a-SiOCN containing 11 at.% H (Si₄₀O₄₀N₁₈C₁₀H₁₄ cell), reaction Si-N + HBr → Si-Br + H-N of one molecule with one Si-N bond, at one 1.75 Å bond picked for a low transition state and for a low product, with the attacked Si bonded to 2 O and 2 N, and the leaving N to 3 Si at angles of 125° and 126° to the bond, with the molecule beside it, before it reacts / r²SCAN+rVV10 (remark: the glass is a bond-switching model) / distance from the attacked Si to the leaving N 1.75 Å / distance from the attacked Si to the molecule's Br 5.96 Å / distance from the molecule's Br to the transferred H 1.53 Å / distance from the leaving N to the transferred H 6.45 Å
hydrogenated silicon-rich silicon nitride (SRN, a-SiN:H, H atomic fraction 13%) represented by Si₅₂N₅₆H₁₆, reaction Si-N + HBr → Si-Br + H-N of one molecule with one Si-N bond, at one 1.74 Å bond picked for a low transition state and for a low product, with the attacked Si bonded to 2 N and 2 Si, and the leaving N to 1 H and 2 Si at angles of 113° and 138° to the bond, with the molecule beside it, before it reacts / r²SCAN+rVV10 (remark: the glass is a bond-switching model) / distance from the attacked Si to the leaving N 1.74 Å / distance from the attacked Si to the molecule's Br 4.35 Å / distance from the molecule's Br to the transferred H 1.49 Å / distance from the leaving N to the transferred H 4.77 Å